Simulation summary

ScGe₂SbTe₅ (#156) by r2SCANh -> computed band gap Eg 0.70 eV
SiSn (#15), under biaxial strain of +0.5% in the (001) plane by DFT-r2SCAN -> strain energy per atom 0.469 meV atom⁻¹, half-trace of the in-plane stress tensor (compression negative) 0.560 GPa
Sc₅InN₆ (#10) by DFT-PBE (remark: doubtful) -> average high-frequency dielectric constant 10.35
SnGe₄Se₅ (#160) by rSCAN (remark: doubtful: it relaxed to a cell whose proportions differ from the given one's by over 8%) -> mean atomic volume 24.6 Å3/atom
YAlN₂ (#166) by GW (G0W0 from PBEsol) -> computed smallest direct gap 3.075 eV
IrCo₃Si₄ (#6) by DFT-PBEsol -> average DOS within approximately ±0.2 eV of the Fermi level 0.429 states/eV per atom, electron spin polarization in an energy window around EF -18.43 %, largest atomic spin magnetic moment 0.268 Bohr magnetons
NaSi₂N₃ (#36), shear strain of +3.38% between the [100] and [001] directions by DFT-PBEsol -> computed smallest direct gap 4.309 eV
antifluorite lithium telluride (#225) by DFT-PBEsol -> frequency of the lowest Γ-point optical mode (negative values denote imaginary frequencies) 260.9 cm⁻¹, average high-frequency dielectric constant 5.078, long-wavelength refractive index n∞ averaged over polarisation directions 2.253, optical birefringence (extraordinary minus ordinary) 0.000